Calculated properties

Calculations on the (EtCp)Ir(CHD)/O₂ thermal ALD process for Ir on Ir(211) (doses: 10 Pa for 2 s then 100 Pa for 10 s, with 5 s purges, chd: 1,3-cyclohexadiene) with a mean-field microkinetic model on optB88-vdW//rev-vdW-DF2 (worse than guessing on published processes) (remark: this model missed its lab check; every site acts as a step edge in the model; the precursor already loosens a ligand as it lands; the model has no sink for the precursor's carbon, so any that stays limits growth; crowding rests on a rough rule; self-limited growth, with solid IrO2 favoured; growth that counts as self-limited may still rise with the dose) yield a net Ir loading per cycle at T = 200 °C of 0.34 atoms/nm².

Calculations on an O atom (bonded to 2 In and 1 Ga; 2.90 Å from the defect) at an O vacancy holding one H (charge -1; as H on metal; the missing O was bonded to 3 In; nearest metals In at 1.4 Å, In at 2.2 Å, In at 2.6 Å, In at 3.6 Å and Ga at 3.8 Å) in a-InGaZnO (In:Ga:Zn = 4:1:1) with HSE06 on r2SCAN geometries (remark: such values missed their lab check; a learned potential made the glass; metals trap two of the electrons, and in HSE06 such forms are almost never as stable as charge +1; includes a lasting rearrangement of the glass) yield a ¹⁷O quadrupolar coupling constant C_Q of 5.87 MHz.

With DD-PBE0 on HSE06 geometries, we obtain for the Nb_{Zr}-Ga_{Zr} complex in monoclinic ZrO₂ (space group P2₁/c, monoclinic) (charge +1, spin 1/2, about C1 symmetry, nucleus: Nb with 7 O at 1.93 to 2.31 Å, part of the defect, 4.1 Å from the atom with the most spin) (remark: transition-metal guests' couplings missed their lab check; a lower, rearranged state exists) an isotropic HFCC of niobium-93 of 0.74 MHz and an axial part (A∥ − A_iso)/2 of the niobium-93 hyperfine tensor of 0.34 MHz.

Calculations on a Zn atom (bonded to 3 O at 1.88 Å; 2.6 Å from the defect's centre; 2.7 Å into the amorphous InGaZn4O7 from the interface) at an O vacancy (charge +2; 1.4 Å into the amorphous InGaZn4O7 from the interface) in a stack of amorphous Al₂O₃/amorphous InGaZn₄O₇ heterostructure with r2SCAN ΔSCF on HSE06 geometries (remark: atoms' shifts narrowly missed their lab check; one small model of the interface) yield a Zn 2p chemical shift from the average binding energy in the bulk-like region of the amorphous InGaZn₄O₇ in the absence of the defect of 1.07 eV.

Calculations on the gas-phase dissociative ionization e⁻ + AsH2(hmds) → AsH(hmds)⁺ + H + 2 e⁻ (hmds: bis(trimethylsilyl)amido) with B2GP-PLYP-D3(BJ)//ωB97X-D3(BJ) (remark: not checked against measurements) yield a thermodynamic energy threshold E_thr at 0 K of 9.34 eV.

Calculations on the Si_{In}-Be_{Ga} complex in CuAu-type In₀.₅Ga₀.₅As (alternating (001) In and Ga planes as an ordered stand-in for a mainly random alloy, charge state q = 0, symmetry C1) with r²SCAN yield a mean bond length d_Be–As from the defect Be to its 3 nearest As atoms (64-atom host supercell, 1×1×1 k-mesh) of 2.322 angstrom, a mean bond length d_Si–As from the defect Si to its 4 nearest As atoms (64-atom host supercell, 1×1×1 k-mesh) of 2.424 angstrom and a net integrated spin magnetization of 0 Bohr magnetons.

With LAK on r2SCAN geometries, we obtain for a Ga atom (bonded to 4 O; 3.16 Å from the defect) at interstitial H (charge -1; as H on metal; nearest metals In at 1.9 Å, In at 2.0 Å, Ga at 3.2 Å, Ga at 3.2 Å and In at 3.5 Å) in amorphous indium-gallium oxide (1:2 In:Ga) (remark: such values missed their lab check; a learned potential made the glass; usually not the lowest form at this charge; includes a lasting rearrangement of the glass; the sign means little, as η is near 1) a quadrupole interaction constant C_Q of the ⁷¹Ga nucleus of -13.6 MHz.

Calculations on the band of the scissor of CH2 bonded to C and N (mixed with the antisymmetric deformation of CH3 bonded to C; 2 modes per cell) at the reacting site after the step Si-H* + Hf(NEtMe)4 → Si-Hf(NEtMe)3* + HNEtMe on (2×1)-reconstructed Si₀.₅Ge₀.₅(100) surface with each dimer atom capped by a single H (in-plane cell area of 1.2 nm²) with r2SCAN+rVV10 (remark: not checked against measurements; one random arrangement of the alloy; the product may have lower forms) yield an IR intensity per cell with the field normal to the surface of 0.3 km/mol.

With PBEsol on r2SCAN geometries, we obtain for Sb_{Si} in Mo₃Si (space group Pm-3n, cubic) (rich limits from the elemental reference phases or the onset of spontaneous vacancy formation, neglecting secondary compound phases) (remark: not checked against measurements) a Sb impurity formation energy in the Mo-rich limit, referenced to bulk Sb of 0.49 eV and a Sb impurity formation energy in the Si-rich limit, referenced to bulk Sb of 1.97 eV.

With HSE, we obtain for interstitial Ar in alpha-MoO3 (space group Pnma) (remark: a lower state may be missing; the carriers may be the host's own; a less sure level; a charge may not be stable; this method missed its lab check on levels) a 300 K emission peak width (FWHM) for capture of a VBM hole by the -1 charge state of 0.67 eV.

With r2SCAN on r2SCAN+rVV10 geometries, we obtain for a C atom (in C6H18N3Ti; bonded to 3 H and N; one of 6 alike) of the adsorbed product of the step O-H* + Ti(NMe2)4 → O-Ti(NMe2)3* + HNMe2 on La₂O₃(0001) (hexagonal, hydroxylated, 10.0 OH/nm²) (at a coverage of 0.83/nm²) (remark: one of several forms of this termination; the surface is metastable, as it has a lower form; the product may have lower forms; a little less sure, as it converged slowly) a QTAIM charge of C in the presence of the core hole, including the hole's charge of -0.75 e and a core-hole-induced increase in the adsorbate's Bader electron count (overestimates CT) of 0.14.

Calculations on the recoil ejection of Si from the surface of Si(111), with one Cl on each top Si atom (kick along the outward normal to the Si atom, which has 4 Si-Si bonds to the surface and lies 2.83 Å below the highest atom, 1.15 nm² cell at 0 K, one trajectory after a recoil of 14.1 eV) with r2SCAN molecular dynamics yield a Si height change z(5.56 fs) − z(0) of 0.54 angstrom, a Si height change z(11.5 fs) − z(0) of 1.07 angstrom, a Si height change z(16.82 fs) − z(0) of 1.52 angstrom, a Si height change z(23.93 fs) − z(0) of 2.05 angstrom, a Si height change z(32.14 fs) − z(0) of 2.59 angstrom and a Si height change z(39.62 fs) − z(0) of 3.04 angstrom.